Calculated properties

Compound, Symmetry, System, Method, Remark, Result, lab value
sinoite (Si2N2O), -, "titanium at the silicon position, charge -2, spin 1, about C1 symmetry, nucleus: Ti with 1 O at 1.91 Å and 3 N at 2.05 to 2.08 Å, part of the defect and with the most spin", PBEsol on HSE06 geometries, not checked against measurements; this charge is never the stable one; the ground state is unsure, ⁴⁷Ti quadrupolar coupling constant -15.9 MHz, -
w-AlN:Lu with Lu at 16.7% of cation sites, -, "(0001)-oriented film at -2% epitaxial strain, biaxial, one Al40Lu8N48 special quasirandom structure, uniform switching through the hexagonal layered (h-BN-type) phase", HSE06 on r2SCAN+rVV10 geometries, -, calculated E_gap (at the transition state) 3.55 eV, -
clean Si(001)-(2×1) surface, -, "band of the Si-Si stretch of SiH2 bonded to Si (one mode per cell) at the reacting site after the step Si2H6(g) → Si2H5* + H* (at the two atoms of one dimer (bare Si and bare Ge)), lateral cell size 2.4 nm²", DFT-PBEsol, "not checked against measurements; the product may have lower forms; rough, from few k-points", in-plane infrared intensity Ix + Iy per cell 4.6 km/mol, -
tetragonal P4mm BaTiO3(001) slab between two Co-terminated CoAl(001) contacts held at the same potential, -, "16 cation planes thick, ending in TiO2 below and BaO above, CsCl-type CoAl strained to fit the film, abrupt single-domain model, polarized toward the top interface", r2SCAN+rVV10, "not checked against measurements; carriers spilled into the film in r2SCAN+rVV10, so barriers and fields reflect a pinned band edge, not the interface", Pz(E = 0) of the mid-film structure 25.4 μC/cm2; mid-film electric displacement 24.3 μC/cm2, -
α-quartz SiO2, P3221, "As on O's site, charge -1", DFT-r2SCAN, such values missed their lab check, "O 1s XPS binding energy shift from the pristine host (initial-state approximation, one atom 3.2 Å away from the defect center) -0.99 eV; O 1s ΔBE (initial state, defective minus perfect crystal, 2-atom average at 3.3 Å from the defect center) -1.19 eV; initial-state ΔEB(O 1s), defective minus perfect crystal, for a single atom 3.4 Å from the defect centre (lower signed value of 2 site types there) -0.97 eV; O 1s BE shift vs. defect-free bulk in the initial-state approximation (single atom 3.4 Å from the defect centre, higher-valued of 2 environments at this distance) -0.77 eV; O 1s XPS binding energy shift from the pristine host (initial-state approximation, one atom 4.7 Å away from the defect center) -1.01 eV", -
gaseous Hf(SH)⁺, -, "singlet, cation of: (sulfanyl)hafnium", B2GP-PLYP-D3(BJ)//ωB97X-D3(BJ), -, relative electronic energy of the triplet (singlet = 0) 0.25 eV, -
ZB InP, -, "iodine at the phosphorus position, net charge +2 e", DFT-PBEsol, -, direction-independent on-site spring constant k of iodine 3.6 eV/Å², -
surface reaction SiH3OC(CH3)(CHC(CH3)(O))_ads → acac_ads + SiH3_ads on Mo(111), -, acac: acetylacetonate, harmonic transition-state theory on rev-vdW-DF2, "this method missed its lab check on barriers; it probably has a faster way to split; only an estimate, as no saddle converged", "lg(k_rev/s⁻¹) at 300 °C, site-normalised, unit coverages -2.6; log10 of the probability of reaction per surface impingement from the gas at 300 °C 0.0", -
isolated neutral Li–Xe diatomic system, -, "lowest electronic state obtained, classical binary collision, repulsive part of the potential only, energy in the centre-of-mass frame", scalar-relativistic LDA, not checked against measurements, diffusion cross section at 100 eV 2.49 Å²; diffusion cross section at 300 eV 1.26 Å²; diffusion cross section at 1000 eV 0.520 Å²; diffusion cross section at 3000 eV 0.205 Å², -
3C-SiC, F-43m, "interstitial boron (B_i) diffusion, path: the lowest for long-range travel, charge +3", DFT-r2SCAN, not checked against measurements, "diffusion barrier 2.92 eV; activation volume for migration (positive when the barrier increases with pressure) 4.4 Å^3; biaxial strain sensitivity of the activation energy for migration, (001) plane, tension positive, signed minimum over orientations -105 meV/%; maximum ∂Em/∂ε_biax over orientations, (001) plane, tensile strain positive -67 meV/%; lower limit over orientations of the slope of hopping barrier versus tensile strain, uniaxial loading along [110] -158 meV/%; highest change in migration barrier per unit tensile strain over all orientations, uniaxial stress along [110] 47 meV/%", -
"freestanding Hf0.5Zr0.5O2 membrane with (111) faces and 5 cation layers, derived from the polar oIII polymorph (Pca2_1)", -, "+1.5% in-plane biaxial strain, no adsorbates, polar axis along [001], Hf and Zr on alternating planes", LDA on r2SCAN+rVV10 geometries, not checked against measurements; includes the effect of the field from its faces' net charge, "(E_slab − N·E_bulk)/(2A), with E_bulk at the same strain as the slab 1.586 J/m2; excess energy over the strain-free bulk monoclinic polymorph (P21/c) 542.2 meV per cation", -
O-deficient site (V_O) with added H close to the a-HfO2/a-InGa3Zn2O8 interface, -, 2.0 Å from interface 1 on the amorphous HfO2 side, DFT-HSE06, one site in one model; includes a wider rearrangement of the stack; a lower structure may be missing; the passivant doesn't stay bonded at the defect; not checked against measurements, "Eb(H) at EF = EV of a-InGa3Zn2O8 (vs. free H atom, Eb > 0 means bound) 6.37 eV; hydrogen binding energy (positive when bound, relative to the free atom) for a midgap Fermi level in amorphous InGa3Zn2O8 4.94 eV; Eb(H) at EF = EC of a-InGa3Zn2O8 (vs. free H atom, Eb > 0 means bound) 3.51 eV", -
OsAl, Pm-3m, "B at a vacancy trap on the Os sublattice, 7 Os and 1 Al neighbouring B, after migration of one Al from its own sublattice to that of Os", r2SCAN+rVV10 on rescaled r2SCAN geometries, not checked against measurements, "ZPE-uncorrected E_bind(B_i–vacancy) with attraction taken as positive 0.77 eV; vacancy trap binding energy for the boron interstitial (attraction positive, r2SCAN ZPVE included) 0.85 eV", -
isolated neutral As–Te diatomic system, -, "lowest-energy electronic solution found, interaction potential in units of the bare nucleus–nucleus Coulomb energy", scalar-relativistic r2SCAN, not checked against measurements, interatomic screening function at 0.3 Å separation 0.124; interatomic screening function at 0.35 Å separation 0.0980; interatomic screening function at 0.45 Å separation 0.0625; interatomic screening function at 0.5 Å separation 0.0501; interatomic screening function at 0.6 Å separation 0.0339; interatomic screening function at 0.7 Å separation 0.0237, -
the coincidence interface of Cu(111) with Ru(0001), -, "matched at 13:12 surface cells, rotated by 16.1°, Ru strained by -2.7% and -2.7%", DFT-r2SCAN, this method missed its lab check; an idealized interface, "work of adhesion, Wad 3.27 J/m2", -
ferroelectric orthorhombic HfO2, -, "oxygen self-interstitial, charge +1, spin 1/2, about C1 symmetry, nucleus: O with 4 Hf at 2.13 to 2.30 Å, 2.54 Å from the atom with the most spin", DFT-HSE06, this charge is never the stable one; the electron may be partly the host's own, p contribution to the site's PAW-sphere spin magnetisation 0.013 electrons, -
"SiH2(NEt2)2 adsorbed on TiN(111), with a full layer of O in the places of the next N", -, molecularly adsorbed at 0.68 per nm², vdW-DF2, "not checked against measurements; an idealized termination; at best metastable, as a reacted form is lower in r2SCAN+rVV10; a bond of the surface opens", adsorbate binding energy Eb (more negative = stronger binding) -1.72 eV, -
"vacancy-compensated Mn-doped Hf0.5Zr0.5O2 (monoclinic, P21/c) with 9.38% Mn on cation sites and 4.69% vacancies on O sites", -, "0 GPa, Zr15Hf14Mn3O61 quasirandom supercell, single configuration", DFT (LDA), not checked against measurements, "min(apc, bpc, cpc) 5.088 angstrom; intermediate pseudocubic lattice parameter 5.108 angstrom; longest pseudocubic axis 5.245 angstrom", -
nitrogen-on-oxygen substitutional defect in amorphous indium-gallium-zinc oxide (In:Ga:Zn molar ratio of 2:2:1), -, "q = 0, N bound to Ga (1.85 Å), In (2.12 Å) and In (2.15 Å)", DFT-r2SCAN, a learned potential made the glass, Bader effective charge of that N -1.12 e, -
pristine Cu(111), -, "RuO4 adsorbed on a full inhibitor layer of 1-hexyne (bound by BuCCH → C6H9* + ½ H2; 6.1 per nm²), less one molecule per cell,, cell footprint 1.48 nm², gas pressure set to 10 Pa", transition-state theory on r2SCAN+rVV10, "not checked against measurements; the inhibitors move aside, over an unknown barrier; with estimated vibrations", "log10(θ) at adsorption-desorption equilibrium for the intact molecule, 250 °C, reactions ignored 0.0", -
TiSi2, Fddd, "(101) face, axes: 4.8 × 8.3 × 8.5 Å", rev-vdW-DF2, not checked against measurements, E_vac − EF 4.43 eV, TiSi2 (Fddd): work function = 3.95 eV
the gas-phase dissociative electron attachment e⁻ + InCl2(StBu) → InCl2⁻ + StBu, -, -, PBE0-D3(BJ)//ωB97X-D3(BJ), not checked against measurements, thermochemical reaction threshold ΔE(0 K) -0.37 eV, -
"Ba-doped, O-deficient tetragonal HfO2 (P42/nmc) with Ba on 3.12% of cation sites and compensating vacancies on 1.56% of O sites", -, "epitaxially strained to the (111) plane of the polar phase at -3% biaxial strain, in its own lowest-energy orientation, single Hf31BaO63 SQS", HSE06 on r2SCAN+rVV10 geometries, "the same calculation in r2SCAN+rVV10 missed its lab check; the tetragonal cell is distorted, and is tetragonal only on average", relative energy with respect to the ferroelectric Pca2_1 film -3.7 meV per formula unit, -
O vacancy with 2 N in place of 2 O beside it near the interface of amorphous Al2O3 on amorphous InGaZnO4, -, 1.5 Å from interface 1 on the amorphous InGaZnO4 side, DFT-HSE06, one site in one model, "total spin magnetization in charge state +3 1 μ_B; Hirshfeld spin moment of the N atom carrying the most spin, charge state +3 0.78 μ_B", -
formation of AlCl2* and N(CH3)2* from Al(N(CH3)2)Cl2* on the RuAl(100) surface terminated by aluminum, -, -, optB88-vdW//rev-vdW-DF2, this method puts whole depositions too far uphill, reaction energy with each species adsorbed separately 1.18 eV, -
HfO2/SiO2 on a Si(110) substrate, -, "Si dangling bond (backed by three Si, a centre of the Pb family) near the interface, 0.9 Å deep in Si, interface 1, top SiO2/Si(110) interface", TASK, one site in one model; one charge is only metastable; the same calculation in HSE06 failed its lab check, "ε(0/-1) − E_VBM, Si 1.19 eV", -
tetragonal (P42/nmc) Hf0.5Zr0.5O2 with Ga on 6.25% of the cation sites and compensating vacancies on 1.56% of the O sites, -, "clamped to the polar phase's (001) plane at -2% biaxial strain, in its own lowest orientation, one quasi-random Hf15Zr15Ga2O63 cell", HSE06 on r2SCAN+rVV10 geometries, "not checked against measurements; the tetragonal cell is distorted, and is tetragonal only on average", calculated E_gap (counting any defect levels) 5.74 eV, -
a-InGaO (In:Ga = 1:5), -, "Ga atom (bonded to 4 O; 2.68 Å from the defect) at interstitial H (charge +1; as a hydroxyl; nearest metals Ga at 2.3 Å, Ga at 2.6 Å, Ga at 2.6 Å, Ga at 2.7 Å and Ga at 2.9 Å)", LAK on r2SCAN geometries, such values missed their lab check; a learned potential made the glass, quadrupole interaction constant C_Q of the ⁷¹Ga nucleus 19.2 MHz, -
"near-interfacial V_O in an amorphous Al2O3/InGa3Zn2O8 bilayer, both layers amorphous", -, "interface 1, depth 1.9 Å into a-Al2O3, CN(Al) = 2, CN(Ga) = 1, Fermi energy at the a-InGa3Zn2O8 VBM, molecular O2 as reference", DFT-HSE06, one site in one model; not checked against measurements, "ΔEf, charge state +1 2.14 eV; ΔEf, charge state 0 5.14 eV", -
the aqueous cleavage of the Si-H bond of SiH3-H by F⁻, -, "3 further explicit waters, etchant at 1 mol/L, associative path", DLPNO-CCSD(T)/CBS//B3LYP-D4 plus ωB97M-V/SMD solvation, this method missed its lab check, "ΔG of the reactant complex vs. separated reactants (25 °C) 28.2 kJ/mol; first transition-state free energy referenced to the reactants at infinite separation (silicon–fluorine bond formation, 25 °C) 70.5 kJ/mol; Gibbs free energy of the intermediate (adduct) relative to the separated reactants at 25 °C 59.8 kJ/mol; Gibbs free energy of TS2 (Si–H bond cleavage with H transfer) relative to the separated reactants at 25 °C 115.3 kJ/mol; Gibbs energy ΔG of the post-reactive complex relative to the reactants at infinite separation (25 °C) -19.3 kJ/mol", -
Al(C2H5)I dissociation into AlI and C2H5 on the Al-terminated (110) surface of γ-TiAl, -, -, optB88-vdW//rev-vdW-DF2, this method puts whole depositions too far uphill, reaction energy with each species adsorbed separately 0.32 eV, -
Mo2N, I41/amd, -, PBEsol on rescaled r2SCAN geometries, not checked against measurements, "area-normalised bulk conductance in the ballistic limit ([110] direction, 300 K) 0.935 ×10¹⁵ S/m²", -